Computed values

| formula | space group | case | theory | remark | electron capture barrier E$_{b}$ (classical, CCD, initial charge state q = -1) [eV] | electron capture barrier from Marcus theory (initial charge state -1) [eV] |
|---|---|---|---|---|---|---|
| HZO (HfZrO$_{4}$) | Pc | $\mathrm{Mg_{Hf}}$-$\mathrm{V_{O}}$, on the O site with 2 Hf + 1 Zr neighbours at a mean 2.11 Å, net spin 1 μB at charge -1 and 0 μB at charge -2, in a metastable form at charge -2 | r²SCAN | such barriers missed their lab check, and real ones can be far lower | 0.03 | 0.04 |